First-principles data

Formula, Case, Method, Remark, Thermochemical threshold energy at 0 K [eV]
gas-phase ion-pair formation e⁻ + Ge(tBu)Cl3 → GeCl3⁻ + tBu⁺ + e⁻, -, ωB97M-V//ωB97X-D3(BJ), not checked against measurements, 5.86
reaction AsCl2Br(g) + e⁻ → AsCl2⁻(g) + Br(g), -, PBE0-D3(BJ)//ωB97X-D3(BJ), not checked against measurements; a ground state's spin is unsure, 0.95
electron-induced dipolar dissociation of gaseous NiCl2(AsH3) into Cl⁻ and NiCl(AsH3)⁺, -, B2GP-PLYP-D3(BJ)//ωB97X-D3(BJ), not checked against measurements, 7.64
the gas-phase dissociative ionization e⁻ + InMe(dmae) → InMe + dmae⁺ (rearranged) + 2 e⁻, dmae: 2-dimethylaminoethoxo, ωB97M-V//ωB97X-D3(BJ), not checked against measurements, 7.22
the gas-phase dissociative electron attachment e⁻ + CuCl(CNMe) → Cu(CNMe)⁻ (as loosely held pieces) + Cl, CNMe: methyl isocyanide, ωB97M-V//ωB97X-D3(BJ), not checked against measurements, 4.37
the gas-phase dissociative electron attachment e⁻ + AuMe(N2) → Au(N2)⁻ + CH3, -, ωB97M-V//ωB97X-D3(BJ), not checked against measurements, 1.19
electron-induced dipolar dissociation of gaseous SbS2 into S⁻ and SbS⁺, -, ωB97M-V//ωB97X-D3(BJ), not checked against measurements, 7.95
gas-phase dissociative ionization e⁻ + Rh(OMe)3 → Rh(OMe)2 + OCH3⁺ (rearranged) + 2 e⁻, -, CCSD(T)//ωB97X-D3(BJ), not checked against measurements, 9.52